## monoclinic Pd4ZrHf2Si4 (C2/m), neutral interstitial palladium (Pd_i), 33-atom cell, μi = μi(pure element)
OFR2 results
remark: doubtful: it includes the strain energy of another functional's geometry
defect formation enthalpy ΔHf: 2.2 eV

## tetragonal Al2ZnPtY (I4mm), neutral hydrogen in an interstitial position (H_i), 25-atom cell, μi = μi(pure element)
vdW-DF2 results
remark: doubtful: it includes the strain energy of another functional's geometry
defect formation enthalpy ΔHf: 0.5 eV

## tetragonal Al6TiSc (P4/mmm), neutral vacancy on the aluminum sublattice (VAl) (next to 8 Al, 2 Sc and 2 Ti), 32-atom cell, μi = μi(pure element)
HSE results
remark: doubtful: it includes the strain energy of another functional's geometry
defect formation enthalpy ΔHf: 1.2 eV

## monoclinic Al2Mg2CaN4 (Cm), neutral calcium-on-magnesium antisite defect (CaMg) (4-fold site), 27-atom cell, μi = μi(pure element)
TPSS results
remark: doubtful: it includes the strain energy of another functional's geometry
defect formation enthalpy ΔHf: 1.0 eV

## cubic Cu7Cr (Fm-3m), neutral copper-on-chromium antisite defect (CuCr), in the copper-rich limit, using a cell of 32 atoms
r2SCAN+rVV10 results
defect formation enthalpy ΔHf: 0.0 eV

## monoclinic IrNb2Si2 (C2/m), neutral vacancy on the iridium sublattice (VIr), 30-atom cell, μi = μi(pure element)
SG4 results
remark: doubtful: it includes the strain energy of another functional's geometry
defect formation enthalpy ΔHf: 1.8 eV

## SnGeSi14 (R3m), neutral Si vacancy (site 14 of 14), 48-atom cell, from the pure elements
r²SCAN results
defect formation enthalpy ΔHf: 1.7 eV

## Sc3Bi2Se (C2/m), neutral Bi vacancy (site 3 of 3), 36-atom cell, from the pure elements
r2SCAN+SOC results
remark: doubtful: it includes the strain energy of another functional's geometry
defect formation enthalpy ΔHf: 2.8 eV

## tetragonal NbZrHf2N4 (I-4m2), neutral interstitial nitrogen (N_i), 32-atom cell, μi = μi(pure element)
HSE results
remark: doubtful: it includes the strain energy of another functional's geometry
defect formation enthalpy ΔHf: 3.1 eV

## RuPtNi2Al2 (P4mm), neutral Pt-on-Al antisite (8-fold site), 24-atom cell, from the pure elements
r2SCAN+rVV10 results
defect formation enthalpy ΔHf: 1.0 eV

## Sr4N2BrI (R-3m), neutral Sr vacancy (site 1 of 2), 32-atom cell, from the pure elements
HSE results
remark: doubtful: it includes the strain energy of another functional's geometry
defect formation enthalpy ΔHf: 4.3 eV

## La2PtSi2 (C2/m), neutral Pt vacancy, 30-atom cell, from the pure elements
r²SCAN results
defect formation enthalpy ΔHf: 3.0 eV

## triclinic CdSb6S8I4 (P-1), neutral interstitial sulfur (S_i), 38-atom cell, μi = μi(pure element)
GGA-PBEsol results
remark: doubtful: this method may have relaxed the cell to another structure than the given one
defect formation enthalpy ΔHf: 0.7 eV

## rhombohedral InCu2Ba (R-3m), neutral vacancy on the barium sublattice (VBa), 32-atom cell, μi = μi(pure element)
GGA-PBEsol results
defect formation enthalpy ΔHf: 2.6 eV

## tetragonal Sn3InRh4La2 (P-4m2), neutral indium-on-tin antisite defect (InSn) (4-fold site), 30-atom cell, μi = μi(pure element)
PET-MAD-S 1.6 (machine-learned potential) results
defect formation enthalpy ΔHf: 0.4 eV

## monoclinic TiSi7C8 (Cm), neutral vacancy on the carbon sublattice (VC) (site 1 of 8), 32-atom cell, μi = μi(pure element)
HSE results
remark: doubtful: it includes the strain energy of another functional's geometry
defect formation enthalpy ΔHf: 4.7 eV